Calculated properties

antipolar Pbca HfO2 (100) slab in vacuum (6 cation layers), Miller indices referred to a 10.0 × 5.2 × 5.0 Å cell, under -3% biaxial strain, clean surfaces / r²SCAN+rVV10 (remark: not checked against measurements) / σ_11 for bulk material strained to match the film (axis 1 along the 4.89 Å in-plane cell edge, tension positive): -13.35 GPa / in-plane stress σ orthogonal to the 4.89 Å cell vector (bulk reference at the same strain, + tensile, − compressive): -15.02 GPa / bulk shear stress magnitude τ at the same strain (in-plane, along the 4.89 Å cell edge): 0.01 GPa